Computed values

ZnTe (F-43m), Cr on Zn's site; r²SCAN+rVV10; distance between Cr and its nearest neighbor Te in the +1 charge state 2.66 Å; Cr off-site displacement, q = +1 0.04 Å; distance between Cr and its nearest neighbor Te in the 0 charge state 2.68 Å; Cr off-site displacement, q = 0 0.01 Å; distance between Cr and its nearest neighbor Te in the -1 charge state 2.69 Å; Cr off-site displacement, q = -1 0.03 Å